Computed values

Ga2IrNi3Mn2 (P-4m2) | r²SCAN | net magnetic moment μ: 1.19 Bohr magnetons per atom
TiLuGe (P4/nmm) | r²SCAN | net magnetic moment μ: 0.17 Bohr magnetons per atom
Ni9ZnSn2 (P4/mmm) | r²SCAN | net magnetic moment μ: 0.17 Bohr magnetons per atom
RuCr6Si (Pm-3) | r²SCAN | net magnetic moment μ: 0.00 Bohr magnetons per atom
AmLuRa2O6 (Fm-3m) | r²SCAN | net magnetic moment μ: 0.00 Bohr magnetons per atom
Al16Ir7Zr6 (Fm-3m) | r²SCAN | net magnetic moment μ: 0.00 Bohr magnetons per atom
Ta2CuO6 (C2/m) | r²SCAN | net magnetic moment μ: 0.00 Bohr magnetons per atom
TiMnKS3 (P-1) | r²SCAN | net magnetic moment μ: 0.00 Bohr magnetons per atom
MnSnRuO6 (P42nm) | r²SCAN+U | net magnetic moment μ: 0.11 Bohr magnetons per atom
CoY6Se5 (C2/m) | r²SCAN | net magnetic moment μ: 0.08 Bohr magnetons per atom
Sc3I7Br (P3m1) | r²SCAN+rVV10 | net magnetic moment μ: 0.09 Bohr magnetons per atom
HfSc2Y (R3m) | r²SCAN | net magnetic moment μ: 0.00 Bohr magnetons per atom
NaSr3GdP3O12F (P-3) | r²SCAN | net magnetic moment μ: 0.33 Bohr magnetons per atom
CdCuTl2Cl6 (I4/m) | r²SCAN+rVV10 | net magnetic moment μ: 0.00 Bohr magnetons per atom
AgNpCl6 (R-3) | r²SCAN+rVV10 | net magnetic moment μ: 0.25 Bohr magnetons per atom
Mo5VNb6 (Immm) | r²SCAN | net magnetic moment μ: 0.00 Bohr magnetons per atom